DFT results

[r2SCAN meta-GGA] CaNpF5 (Cc): V/N = 13 Å3/atom